DFT (LDA) gives NbNH [Pmn21] (remark: doubtful: it includes the strain energy of another functional's geometry) an energy of formation of -0.77 eV per atom.

DFT-PBE predicts that lead zirconate titanate 50/50 (Pb2ZrTiO6) [Pmm2] has a hole mass (harmonic mean over directions) of 0.574 m_e.

DFT-PBEsol gives WSiC2 [P3m1] an elastic constant C13 of 130.5 GPa, an elastic constant C33 of 495.8 GPa, an elastic constant C44 of 72.40 GPa, a Poisson's ratio (Hill average) of 0.295, a longitudinal speed of sound in a polycrystal of 6.715 km/s and a transverse speed of sound in a polycrystal of 3.619 km/s.

MACE-MPA-0 (machine-learned potential) gives cubic perovskite potassium trifluoronickelate (+1.5% biaxial strain in the (001) plane, other dimensions held) (remark: not the ground state) an energy relative to the unstrained cell of 2.828 meV/atom and a mean in-plane stress, positive in tension of 2.138 GPa.

DFT-PBE predicts that Nb2PbSrO6 [P4/mmm] (+3% biaxial strain in the (001) plane, other dimensions held) has a mean distance to the nearest neighbour of 2.237 Å, a shortest distance from Pb to its first shell of neighbours of 2.958 Å and a longest distance from Pb to its first shell of neighbours of 2.963 Å.

SCAN gives Al4AsSb3 [I-42m] a mean electron mass of 0.22 electron masses.

DFT-r2SCAN predicts that Ge2Sn3SiN8 [Pm] has a calculated smallest direct gap of 1.474 eV.

DFT-PBEsol gives HgCd3S4 [P3m1] an energy of formation of -0.51 eV per atom.

EAM (force field) gives AlCuPt6 [P4/mmm] a volume of 14.5 Å³ per atom.

RPBE predicts that HfZnO3 [Cm] (remark: doubtful) has a hole mass (harmonic mean over directions) of 1.166 m_e.

RPBE predicts that Ni2SrAs2 [I4/mmm] has a volume of 19.1 Å³ per atom.

WC gives GeSc2Se2Te2 [Imm2] a calculated smallest direct gap of 0.180 eV.

HSE06+D3(BJ) gives MgSn5O6 [Cm] a calculated smallest direct gap of 2.375 eV.

PBE+D3(BJ) predicts that WMo3S3Se5 [P3m1] (+2.4% biaxial strain in the (0001) plane) has a lattice constant a of 3.306 Å, a lattice constant c of 24.80 Å, a density of 6.811 g/cm³, a mean distance to the nearest neighbour of 2.484 Å, a shortest distance from S to its first shell of neighbours of 2.428 Å and a longest distance from S to its first shell of neighbours of 2.433 Å.

HSE06+D3(BJ)+SOC predicts that MoSi2-type Al2Os (+0.8% biaxial strain in the (001) plane) (remark: doubtful: the step to a band edge, which was taken from another method's bands, may not hold here) has a calculated band gap of 1.06 eV.

DFT-PBEsol predicts that ScAgTe2 [P4/mmm] (at 1 GPa) (remark: doubtful: it includes the strain energy of another functional's geometry) has an enthalpy relative to the P-4m2 structure of -112.9 meV/atom.

DFT-PBE predicts that Al2Mn4Mg3 [P-1] has a volume of 15.9 Å³ per atom.

DFT-r2SCAN gives GeSi4C5 [Cm] a shortest distance from Ge to its first shell of neighbours of 1.944 Å and a longest distance from Ge to its first shell of neighbours of 1.964 Å.

r2SCANh gives Mo4S3Se3Te2 [P3m1] a calculated band gap of 0.79 eV.

WC predicts that TiTa3Si8 [C222] (+1.2% uniaxial strain along [010]) has a density of states within about 0.4 eV of the Fermi level of 0.315 states/eV per atom, an energy relative to the unstrained cell of 1.923 meV/atom and a uniaxial stress, positive in tension of 3.736 GPa.

DFT-PBEsol predicts that Fe2Si3 [P-4c2] (+2.25% biaxial strain in the (001) plane) has a volume of 12.0 Å³ per atom.

MACE-MPA-0 (machine-learned potential) predicts that AlScTi2O6 [P4/mmm] has a volume of 11.0 Å³ per atom.

DFT-PBEsol gives Pt2AgCu3 [Pm] a density of 14.02 g/cm³, a mean distance to the nearest neighbour of 2.589 Å, a lattice constant a of 4.658 Å, a lattice constant b of 2.704 Å, a lattice constant c of 6.475 Å and a β of the conventional cell of 90.71 °.

DFT-PBE predicts that gamma-trigermanium tetranitride has a calculated smallest direct gap of 2.194 eV.